Q: What does transition-state theory on optB88-vdW//r2SCAN+rVV10 give for the reaction O-H* + Zr(NMe2)4 → O-Zr(NMe2)3* + HNMe2 (Zr(NMe2)4 = tetrakis(dimethylamido)zirconium) on model SiOCH: methylated a-SiO₂, 2.8 Si-CH₃ nm⁻², 1.4 OH nm⁻² (A = 1.45 nm², P = 10 Pa) (remark: not checked against measurements; an upper limit; one patch of a glass that a learned potential made; the slab may have a lower form)?
A: The Arrhenius activation energy of desorption of the gaseous product (250 °C) is 0.66 eV and the log10 of the rate constant of desorption of the gaseous product in s⁻¹ (250 °C) is 11.2.

Q: What does transition-state theory on HSE06-D3(BJ)//r2SCAN+rVV10 give for the reaction O-H* + Ru(EtCp)2 → O-Ru(EtCp)* + EtCpH (Ru(EtCp)2 = bis(ethylcyclopentadienyl)ruthenium) at a full inhibitor layer of butanethiol (bound by BuSH + OH* → C4H9S* + H2O; 3.3 per nm²), less one molecule per cell, on a-HfO₂ with a surface OH coverage of 6.7 per nm² (A = 1.19 nm², P = 10 Pa) (remark: not checked against measurements; one patch of a glass that a learned potential made; with estimated vibrations)?
A: The Arrhenius activation energy of desorption of the gaseous product (250 °C) is 1.43 eV and the log10 of the rate constant of desorption of the gaseous product in s⁻¹ (250 °C) is 5.0.

Q: What does transition-state theory on r2SCAN+rVV10 give for the reaction NH2* + FC6H4NH2 → C6H5FN* + NH3 on a-Si₃N₄ slab terminated by NH₂ (4.3 nm⁻²) and NH (4.3 nm⁻²) (A = 1.16 nm², P = 10 Pa) (remark: not checked against measurements; its edge-sharing tetrahedra may be unusually reactive; one patch of a glass that a learned potential made; the slab has a lower form; with estimated vibrations)?
A: The Arrhenius activation energy of desorption of the gaseous product (250 °C) is 0.50 eV, the log10 of the prefactor of desorption of the gaseous product in s⁻¹ (250 °C) is 16.2 and the log10 of the rate constant of desorption of the gaseous product in s⁻¹ (250 °C) is 11.4.

Task: estimate the transition-state theory on r2SCAN+rVV10 result for the reaction O-H* + Ru(EtCp)(dmpd) → O-Ru(EtCp)* + Hdmpd (Ru(EtCp)(dmpd) = (2,4-dimethylpentadienyl)(ethylcyclopentadienyl)ruthenium) on a-Al₂O₃ with a surface OH coverage of 7.2 per nm² (A = 1.11 nm², P = 10 Pa) (remark: not checked against measurements; one patch of a glass that a learned potential made; the slab has a lower form).
Answer: Arrhenius activation energy of desorption of the gaseous product (250 °C) 0.95 eV, log10 of the prefactor of desorption of the gaseous product in s⁻¹ (250 °C) 20.3 and log10 of the rate constant of desorption of the gaseous product in s⁻¹ (250 °C) 11.1